According to r2SCAN shifted to the HSE06 gap + SOC, Ba2MgUS6 in P21/c, no. 14 has a zero-frequency electronic refractive index of 2.50, an optical permittivity ε_opt of 6.26, an index of refraction n for 589 nm light of 2.89, an optical birefringence (λ → ∞) of 0.015, a Δn at 589 nm of 0.072 and an E_onset (direct absorption, α = 1/μm) of 1.96 eV.

According to r²SCAN, Ni2Pd6Pt in C2/m, no. 12 has a ħω_p of 4.56 eV, a Fermi velocity vF (rms) of 3.51 ×10⁵ m/s, a ρ0λ product of 11.0 ×10⁻¹⁶ Ω m², a minimum plasma frequency of 4.28 eV, a largest principal plasma frequency of 4.72 eV and a resistivity–mean free path product along the best axis of 9.41 ×10⁻¹⁶ Ω m².